crystal	symmetry	functional	formation energy per atom [eV per atom]
ThMnGeO	P4/nmm	r²SCAN+rVV10	-1.97
BaCoS2	Pmmn	r2SCAN meta-GGA	-1.41
minrecordite CaZn(CO₃)₂	-	r2SCAN meta-GGA	-2.00
RaSrB₂O₅	P4/nbm	r2SCAN meta-GGA	-2.90
Ba₂YMn₃O₈	P4/mmm	r2SCAN meta-GGA	-2.74
L10 MnPd	-	r2SCAN meta-GGA	-0.55
BaSrB₂O₅	I4/mcm	r2SCAN meta-GGA	-2.94
LaCoO₂F	P4/mmm	r2SCAN meta-GGA	-2.65
BaCrS2	P4/nmm	r²SCANh	-1.74
Mn₇NiSn	P3m1	r2SCAN meta-GGA	-0.05
ZrCuSiAs-type LaMnAsO	-	r²SCAN+rVV10	-2.22
Ba₂(BO₃)I	P-42₁m	DFT (PBE)	-2.53